First-principles data

Crystal, System, Method, Remark, Electron affinity [eV]
PtS₂, 2D slab, rev-vdW-DF2, -, 4.65
GeC, 2D slab, rev-vdW-DF2, -, 2.97
WSSe, "sheet, two layers, parallel, Se over a hollow", HSE, doubtful, 4.37
MoSe2, "sheet, two layers, parallel, Se over Se", LDA, -, 4.13
ordered GaTe₀.₅Se₀.₅, 2D slab, HSE06@PBE, doubtful, 3.50
ordered In₀.₅Ga₀.₅S, "2D slab, two layers, turned 180°, S over a hollow", r2SCAN+D3(BJ), doubtful, 4.05
SnS₂, "2D slab, two layers, parallel, S over a deeper S", PBEsol+D3, -, 5.35
ordered InTe₀.₅Se₀.₅, 2D slab, HSE, doubtful, 3.83